Calculated properties

crystal; symmetry; functional; unscreened Drude plasma energy [eV]; minimum unscreened ħω_p over polarizations [eV]; ħω of the lowest plasmon [eV]; −ε_1/ε_2 at 633 nm; solar energy absorption of an opaque layer [%]; visible light transmittance of a 10 nm film [%]
orthorhombic Sr₂RhPdAl₄; Amm2, orthorhombic; r²SCAN; 4.21; 3.17; 12.89; 0.66; 40; 48